According to AM05, a neutral hafnium-on-gallium antisite (Hf<sub>Ga</sub>) in Ga<sub>2</sub>Au<sub>2</sub>HfLa (#38) (24-atom cell, from the pure elements) (remark: doubtful: it includes the strain energy of another functional's geometry) has a formation energy of 1.9 eV.
According to DFT-HSE06, Fe substituting for Ru in Sc3RuAl2 (P4/mmm) (1 in 4) has a density of states within about 0.4 eV of the Fermi level of 0.275 states/eV per atom.
According to PET-OMAD-S (machine-learned potential), zinc incorporated on the indium sublattice (Zn<sub>In</sub>) (next to 4 Ag and 8 Ti) in In<sub>3</sub>AgTi<sub>4</sub> (#69) (1 in 12) has a substitution energy of 0.3 eV.
At the DFT-PBEsol level, a neutral phosphorus vacancy (V<sub>P</sub>) in Ca<sub>3</sub>As<sub>2</sub>P (#189) (36-atom cell) shows a density of states within about 0.4 eV of the Fermi level of 0.148 states/eV per atom.